Task: estimate the r2SCAN+rVV10 result for TiCo4Pt (F-43m) (remark: doubtful; without LO-TO splitting).
Answer: top optical phonon 355 cm⁻¹

Task: estimate the GFN1-xTB (tight binding) result for Nb3S2 (I4/mmm) (remark: doubtful: it relaxed to a cell whose proportions differ from the given one's by over 8%; without LO-TO splitting).
Answer: top optical phonon 242 cm⁻¹

Task: estimate the DFT-HSE06 result for MnGa2Al6 (P-62m) (remark: without LO-TO splitting).
Answer: top optical phonon 338 cm⁻¹

Q: What does DFT-PBEsol give for Ti2Nb2WRu3 (P4mm) (remark: without LO-TO splitting)?
A: The top optical phonon is 344 cm⁻¹.

Q: What does DFT-r2SCAN give for FeCoPd6 (P4/mmm) (remark: without LO-TO splitting)?
A: The top optical phonon is 222 cm⁻¹.

Task: estimate the DFT-PBEsol result for BaPt4Ag (F-43m) (remark: without LO-TO splitting).
Answer: top optical phonon 212 cm⁻¹

Q: What does SevenNet-0 (machine-learned potential) give for SrMg2As2O8 (R-3) (remark: without LO-TO splitting)?
A: The top optical phonon is 869 cm⁻¹.

Task: estimate the DFT-r2SCAN result for Li4UO5 (I4/m) ((001) biaxial strain, ε_∥ = +2.25%, ε_⊥ = 0) (remark: without LO-TO splitting).
Answer: top optical phonon 706 cm⁻¹

Task: estimate the DFT-PBEsol result for NiAlAsSe (R3m) (remark: without LO-TO splitting).
Answer: top optical phonon 356 cm⁻¹

Task: estimate the PET-OMat-S (machine-learned potential) result for FeCu7 (I4/mmm) (remark: without LO-TO splitting).
Answer: top optical phonon 255 cm⁻¹

Q: What does MACE-MPA-0 (machine-learned potential) give for LaLuSbBi (R3m) (remark: without LO-TO splitting)?
A: The top optical phonon is 131 cm⁻¹.

Q: What does DFT-PBEsol give for CsNaPo (P4/nmm) (remark: without LO-TO splitting)?
A: The top optical phonon is 166 cm⁻¹.

Q: What does DFT-r2SCAN give for WFe2Ni5 (I4/mmm) (remark: without LO-TO splitting)?
A: The top optical phonon is 284 cm⁻¹.

Task: estimate the DFT-HSE06 result for Ni2GeSe4 (Fd-3m) (remark: doubtful: the run may have ended in a false, metastable or unconverged electronic or spin state; without LO-TO splitting).
Answer: top optical phonon 243 cm⁻¹

Q: What does MACE-MPA-0 (machine-learned potential) give for HfFeIr2Co2Al2 (P-4m2) (remark: without LO-TO splitting)?
A: The top optical phonon is 340 cm⁻¹.

Task: estimate the DFT-r2SCAN result for Lu (P63/mmc) (+0.75% uniaxial strain along [11-20]) (remark: without LO-TO splitting).
Answer: top optical phonon 128 cm⁻¹

Q: What does SevenNet-0+D3(BJ) (machine-learned potential) give for C5H4F2OS2 (C2/c) (remark: without LO-TO splitting)?
A: The top optical phonon is 3147 cm⁻¹.

Q: What does DFT-PBEsol give for PdAgF4 (C2/m) (remark: without LO-TO splitting)?
A: The top optical phonon is 514 cm⁻¹.

Task: estimate the MACE-MPA-0 (machine-learned potential) result for Ag2MnSiSSe3 (Cm) (remark: without LO-TO splitting).
Answer: top optical phonon 430 cm⁻¹

Task: estimate the DFT-PBEsol result for Ba2ScTaO6 (P4/mmm) (remark: without LO-TO splitting).
Answer: top optical phonon 751 cm⁻¹

Q: What does DFT-PBEsol give for Pu (Fddd) (remark: without LO-TO splitting)?
A: The top optical phonon is 209 cm⁻¹.

Q: What does SevenNet-0 (machine-learned potential) give for Au2Al2SeTe3 (C2) (remark: without LO-TO splitting)?
A: The top optical phonon is 318 cm⁻¹.

Q: What does PET-OMat-S (machine-learned potential) give for Rh3Ni3Ru2Al8 (P4mm) (remark: without LO-TO splitting)?
A: The top optical phonon is 393 cm⁻¹.

Task: estimate the PET-OMat-S (machine-learned potential) result for Nb5VCoAg (Pmm2) (remark: without LO-TO splitting).
Answer: top optical phonon 282 cm⁻¹